compound & system & functional & remark & ground-state IAO charge of O [e] \\
\hline
HfO2/SiO2 on Si(001) (model 2) & O atom (bonded to 5 Hf at 2.11 to 2.82 Å; 3.6 Å into the amorphous HfO2 from the SiO2/HfO2 interface nearest the channel's lower face) in a stack & HSE06 hybrid DFT & one small model of the interface & -0.84 \\